Simulation summary

| Formula | Space group | Case | Functional | Remark | Highest phonon wavenumber at q = 0 (without LO–TO splitting) [1/cm] |
|---|---|---|---|---|---|
| MoAg2 | R-3m | - | HSE06 hybrid DFT | without LO-TO splitting | 170 |
| tetragonal TiRh2Al3 | P4/mmm, No. 123 | - | r2SCAN meta-GGA | without LO-TO splitting | 399 |
| trigonal SnPbGe2 | P3m1, No. 156 | - | rev-vdW-DF2 | without LO-TO splitting | 202 |
| tetragonal Ga2SiSe | I-42d, No. 122 | biaxially strained by +0.5% in the (100) plane | DFT (PBEsol) | without LO-TO splitting | 401 |
| orthorhombic MgCuO2 | Cmme, No. 67 | +3% [010] uniaxial strain, lateral dimensions fixed | DFT (PBEsol) | without LO-TO splitting | 503 |
| Cd2HgZnSe4 | P3m1 | - | DFT (PBEsol) | without LO-TO splitting | 218 |
| hexagonal MnAl5 | P-62m, No. 189 | biaxially strained by +1% in the (0001) plane | r2SCAN meta-GGA | without LO-TO splitting | 419 |
| cubic HfPdCuIn | F-43m, No. 216 | biaxially strained by +1.5% in the (110) plane | SevenNet-l3i5 (machine-learned potential) | without LO-TO splitting | 167 |
| trigonal GeSi6C | P3m1, No. 156 | keeping the SnSi6C lattice | HSE06 hybrid DFT | without LO-TO splitting | 627 |
| orthorhombic RbKPdBr4 | Pmmm, No. 47 | 6 GPa | DFT (PBEsol) | without LO-TO splitting | 273 |
| trigonal niobium subcarbide | P-3m1, No. 164 | biaxially strained by +2.4% in the (10-10) plane | DFT (PBEsol) | without LO-TO splitting | 673 |
| CsRbTe | P4/nmm | +3% biaxial strain in the (001) plane | PBEsol+D3(BJ)-ATM | without LO-TO splitting | 87 |
| ScIn2AlN4 | Cmmm | - | DFT (PBEsol) | without LO-TO splitting | 645 |
| trigonal Ti2Ru | P-3m1, No. 164 | - | r2SCAN meta-GGA | without LO-TO splitting | 306 |
| monoclinic GaY2BP4 | Pm, No. 6 | keeping the GaIn2BP4 lattice | DFT (PBEsol) | doubtful: this method may have relaxed the cell to another structure than the given one; without LO-TO splitting | 573 |
| monoclinic Mo3SSe4Te | Cm, No. 8 | biaxially strained by -2.4% in the (100) plane | r²SCAN+D3(BJ) | without LO-TO splitting | 406 |
| Ti4GaGe | P-6m2 | on the lattice of Ti4GaSn | r2SCAN meta-GGA | without LO-TO splitting | 280 |
| rhombohedral potassium hexafluoroaurate | R-3m, No. 166 | - | r2SCAN meta-GGA | without LO-TO splitting | 625 |
| tetragonal SnSi5 | I-4m2, No. 119 | - | PET-OMAD-S (machine-learned potential) | without LO-TO splitting | 472 |
| tetragonal Rb2TlPO4 | I-42m, No. 121 | - | SevenNet-l3i5+D3(BJ) (machine-learned potential) | without LO-TO splitting | 931 |
| monoclinic TeSe3O12 | P2, No. 3 | +1.5% shear deformation between [001] and [010] | r2SCAN meta-GGA | without LO-TO splitting | 780 |
| chalcopyrite ZnSnP2 | I-42d | -3% uniaxial strain along [110] | DFT (PBEsol) | without LO-TO splitting | 357 |
| wurtzite magnesium telluride | P6_3mc, No. 186 | 2 GPa | r2SCAN meta-GGA | without LO-TO splitting | 281 |
| Sr2Sb2O2S3 | C2/m | -1.2% biaxial strain in the (001) plane | r2SCAN meta-GGA | without LO-TO splitting | 651 |